Calculated properties

r2SCAN-D4//ωB97X-D3(BJ) predicts that the gas-phase ion-pair formation e⁻ + WO(NMe2)2 → WO(NMe2)⁺ + NMe2⁻ + e⁻ (remark: not checked against measurements; a ground state's spin is unsure) has a 0 K thermochemical limit for the reaction of 10.69 eV.

PBE0-D3(BJ)//ωB97X-D3(BJ) predicts that the gas-phase dissociative ionization e⁻ + InMe2(GeH3) → InMe(GeH3)⁺ + CH3 + 2 e⁻ (remark: not checked against measurements) has a 0 K thermochemical limit for the reaction of 8.49 eV.

r2SCAN-D4//ωB97X-D3(BJ) gives the gas-phase ion-pair formation e⁻ + GeCl3(NEt2) → GeCl3⁻ + NEt2⁺ (rearranged) + e⁻ (remark: not checked against measurements) a 0 K thermochemical limit for the reaction of 4.26 eV.

PBE0-D3(BJ)//ωB97X-D3(BJ) gives the gas-phase EI fragmentation pathway CF2Br + e⁻ → CFBr + F⁺ + 2e⁻ (remark: not checked against measurements) a 0 K thermochemical limit for the reaction of 21.64 eV.

PBE0-D3(BJ)//ωB97X-D3(BJ) predicts that the electron-induced dipolar dissociation of gaseous AlFCl2 into F⁻ and AlCl2⁺ (remark: not checked against measurements) has a 0 K thermochemical limit for the reaction of 11.04 eV.

PBE0-D3(BJ)//ωB97X-D3(BJ) predicts that gas-phase negative ion formation via e⁻ + SF3Br → SF2Br + F⁻ (remark: not checked against measurements) has a 0 K thermochemical limit for the reaction of 0.35 eV.

CCSD(T)//ωB97X-D3(BJ) predicts that the gas-phase dissociative electron attachment e⁻ + Se(OMe)2 → Se(OMe) + OCH3⁻ (remark: not checked against measurements) has a 0 K thermochemical limit for the reaction of 0.96 eV.

r2SCAN-D4//ωB97X-D3(BJ) predicts that the gas-phase dissociative electron attachment e⁻ + AlHPh → AlH⁻ + Ph (remark: not checked against measurements) has a 0 K thermochemical limit for the reaction of 2.09 eV.

ωB97M-V//ωB97X-D3(BJ) predicts that the gas-phase dissociative ionization e⁻ + SnH → Sn⁺ + H + 2 e⁻ (remark: not checked against measurements) has a 0 K thermochemical limit for the reaction of 9.59 eV.

CCSD(T)//ωB97X-D3(BJ) predicts that the gas-phase DEA reaction PHBr + e⁻ → PBr⁻ + H (remark: not checked against measurements) has a 0 K thermochemical limit for the reaction of 1.75 eV.

ωB97M-V//ωB97X-D3(BJ) gives the gas-phase ion-pair formation e⁻ + YCp → Y⁺ + Cp⁻ + e⁻ (remark: not checked against measurements; a ground state's spin is unsure; spin-contaminated) a 0 K thermochemical limit for the reaction of 8.44 eV.

ωB97M-V//ωB97X-D3(BJ) gives the gas-phase dissociative ionization e⁻ + MgS → Mg + S⁺ + 2 e⁻ (remark: not checked against measurements) a 0 K thermochemical limit for the reaction of 12.35 eV.